Computed values

Crystal	Space group	Case	Theory	Result
orthorhombic AlB₃As₄	Imm2	-	PBE+D3(BJ)	volume per atom 19 Å^3/atom
trigonal ordered SnS₁.₄Se₀.₆	P3m1	-	BLYP	average electron effective mass 0.37 m_0
trigonal SnCdPb₄Te₆	P3̄m1	-	PBE	formation energy -0.4 eV/atom
NbMo2ReS8	-	sheet, +1% biaxial strain in its plane	HSE06	E_vac − E_CBM 4.5 eV